Computed values

## bixbyite Y2O3, pair made of nitrogen on the oxygen site and calcium on the yttrium site, charge +3, C1 symmetry, local vibrational mode: the 2nd highest of 3, an asymmetric O-N-O stretch
DFT (r2SCAN) results
kinetic energy distribution (KED) fraction for the N atom in the defect: 0.61
fraction of the mode's kinetic energy on one O atom 1.39 Å from the defect N atom: 0.21
fraction of the mode's kinetic energy on one O atom 1.36 Å from the defect N atom: 0.14
angle of the mode eigenvector to a ⟨110⟩ axis at the defect's nitrogen atom: 13 °

## w-AlN, pair made of yttrium on the aluminum site and yttrium on the aluminum site, charge -1, spin 1/2, about Cs symmetry, nucleus: Al with 4 N at 1.86 to 1.94 Å, 3.08 Å from the atom with the most spin
hybrid DFT (HSE06) results
remark: the isotropic part lacks core polarization
isotropic ²⁷Al HFCC: 30.0 MHz
axial part b of the aluminum-27 hyperfine interaction (A∥ = A_iso + 2b): 8.85 MHz

## NiAl [Pm-3m], randomly placed Ru atoms on Ni sites, 2.8 per 100 lattice sites, or 6% of the Ni sites
r²SCAN on PBEsol geometries results
density of states at the Fermi level: 0.42 states/(eV atom)

## β-Si3N4 [P63/m], B on Si's site next to Hf on Si's site, in its lowest form at each charge
hybrid DFT (HSE06) results
remark: not checked against measurements
ΔEf (q = -1, EF = E_VBM) at a hydrostatic volume change ΔV/V0 = -1.5%: 113 meV
ΔEf (q = -1, EF = E_VBM) at a hydrostatic volume change ΔV/V0 = +1.5%: -117 meV
formation enthalpy change of the defect in charge state -1 with -2% equibiaxial strain in the (001) plane, Fermi energy at the valence-band edge: 90 meV
ΔE_form (-1% strain, uniaxial stress ∥ [100], q = -1, EF at VBM, most stable orientation): -32 meV
ΔE_form (+1% strain, uniaxial stress ∥ [100], q = -1, EF at VBM, most stable orientation): -115 meV

## monoclinic ZrO2 [P21/c], Cl on O's site next to Ta on Zr's site, charge -1, spin 1/2, on the O site with 3 Zr at a mean 2.09 Å, about C1 symmetry, nucleus: Cl with 1 Ta at 2.39 Å, 2 Zr at 2.45 to 2.60 Å and 3 O at 2.62 to 2.73 Å, part of the defect, 2.39 Å from the atom with the most spin
DD-PBE0 on HSE06 geometries results
remark: this charge is never the stable one; the sign means little, as η is near 1
eQV_zz/h for ³⁵Cl: 12.2 MHz

## lone aluminum adatom on a hexagonal BN monolayer
rev-vdW-DF2 results
remark: the same calculation in r2SCAN+rVV10 missed its lab check on barriers
surface migration energy by the hopping mechanism, easiest direction: 0.031 eV

## MoOCl4 on Si-terminated tetragonal MoSi2(112) with 6.5 preadsorbed Cl atoms per nm², 1.24 nm² cell
RPBE//rev-vdW-DF2 results
remark: the same calculation in rev-vdW-DF2 missed its lab check on clean surfaces; the surface itself rearranges; the layer rearranges into a higher form than its reference, and a lower one may exist; an adsorbed state may be short-lived; may include a further rebuilding of the surface
adsorption energy (negative values indicate binding): 0.28 eV

## AlN:Be,Ti (8.33 and 8.33 cat%, respectively), layered hexagonal structure with the layers fixed flat, stress-free, one quasi-random Al40Be4Ti4N48 cell
r²SCAN+rVV10 results
effective coordination of N atoms: 4.5
mean bond distance of N to its bonded neighbours: 1.934 Å

## HCHO(ad) → HCO(ad) + H(ad) on EtCp/Ru(0001) (EtCp precoverage 1.9 × 10¹⁴ cm⁻²), 1.59 nm² cell
rev-vdW-DF2 results
C–H distance in the transition state, breaking bond: 1.57 Å
magnitude of the imaginary frequency at the transition state in the rigid-slab approximation: 678 1/cm
net QTAIM charge on the adsorbate in the transition state: -0.71 e
ZPE(TS) − ZPE(reactant state): -0.09 eV

## ordered Hf0.5Zr0.5O2 [Pc, no. 7], pair made of an oxygen vacancy and strontium on the hafnium site, polar orthorhombic phase, Hf and Zr in alternate (001) planes, charge -1, spin 1/2, on the O site with 2 Hf and 1 Zr at a mean 2.11 Å, about C1 symmetry, nucleus: O with 2 Hf at 2.04 to 2.26 Å and 2 Zr at 2.15 to 2.27 Å, 5.48 Å from the atom with the most spin
hybrid DFT (HSE06) results
¹⁷O Fermi contact term: -9.23 MHz
¹⁷O dipolar hyperfine coupling T (A∥ = a_iso + 2T): -1.40 MHz
nuclear quadrupole coupling constant of ¹⁷O: -1.00 MHz
nuclear quadrupole coupling asymmetry η: 0.41
net unpaired spin inside the atomic Voronoi polyhedron: 0.009 electrons
integrated s spin density inside the atomic PAW sphere: 0.001 electrons

## ZB GaAs, copper on the gallium site, net spin 1 μB at charge -1 and 0 μB at charge -2
hybrid DFT (HSE06) results
total mass-weighted distortion ΔQ (-1/-2): 1.94 amu^½ Å
largest atomic displacement between the -1 and -2 charge states: 0.07 Å

## SiClI2 on the Si-terminated (110) surface of Mo5Si3
rev-vdW-DF2 results
net atoms-in-molecules (AIM) charge of the adsorbate: -0.50 e
ΔWF on adsorption, 1.01 nm² per adsorbate: -0.25 eV
highest harmonic wavenumber of the adsorbate: 379 1/cm